DFT results

1. gas-phase dissociative electron attachment e⁻ + AlMe(iBu) → AlMe + iBu⁻: CCSD(T)//ωB97X-D3(BJ) (remark: not checked against measurements) thermochemical threshold energy at 0 K 1.56 eV
2. MoOCl(a) → MoO(a) + Cl(a) on the Mo(111) facet: harmonic transition-state theory on r²SCAN+rVV10//rev-vdW-DF2 (remark: the same calculation in rev-vdW-DF2 missed its lab check on barriers) log10 of the forward rate constant in s⁻¹ (200 °C) 8.9, log10 of the forward rate constant in s⁻¹ (300 °C) 9.6, log10 of the forward rate constant in s⁻¹ (400 °C) 10.1, log10 of the backward rate constant in s⁻¹ (300 °C, per site at unit coverages) 9.6
3. the gas-phase dissociative electron attachment e⁻ + TaCl4(StBu) → TaCl4⁻ + StBu: r²SCAN-D4//ωB97X-D3(BJ) (remark: not checked against measurements; a ground state's spin is unsure) thermochemical threshold energy at 0 K 1.09 eV
4. the gas-phase dissociative ionization e⁻ + PbH4 → PbH3⁺ + H + 2 e⁻: ωB97M-V//ωB97X-D3(BJ) (remark: not checked against measurements) thermochemical threshold energy at 0 K 10.27 eV
5. peroxo species hosting self-trapped holes (charge state +2) in amorphous In-Ga-Zn-O (cation composition 10:1:1), on atoms within a few Å of an O site at the top of the valence band, originally bonded to Ga at 1.90 Å, Zn at 2.07 Å, In at 2.20 Å, In at 2.27 Å: DD-PBE0 (remark: a learned potential made the glass; not checked against measurements, and a related check on crystals missed; one site in one model) transition level below conduction band (+2/0) 1.23 eV, transition level above valence band (+2/0) 1.39 eV
6. GaSb-I, Ni_Ga, under the most favourable growth conditions for the dopant, Δμ_Ni = -0.53 eV and Δμ_Ga = -0.37 eV relative to the elemental phases: r²SCAN+rVV10 with HSE06 band edges (remark: an unsure finite-size correction; not checked against measurements) formation energy with Fermi level at valence band top (charge 0) 1.71 eV, formation energy with Fermi level at valence band top (charge -2) 2.54 eV, formation energy with Fermi level at valence band top (charge -3) 3.73 eV
7. zinc-blende indium phosphide, substitutional Er on the In site, using elemental reference phases for the atomic chemical potentials: rev-vdW-DF2 with HSE06 band edges (remark: the guest's 4f shell is frozen; not checked against measurements) formation energy with Fermi level in mid gap -1.17 eV, most stable charge with Fermi level in mid gap 0.00 e
8. charge-compensated Ca-doped tetragonal ZrO2 (P42/nmc) with Ca on 3.12% of cation sites and vacancies on 1.56% of O sites, -1% biaxial strain relative to the polar phase's (001) plane, lowest-energy orientation for this phase, one Zr31CaO63 SQS cell: HSE06 on r²SCAN+rVV10 geometries (remark: not checked against measurements) calculated band gap (counting any defect levels) 5.50 eV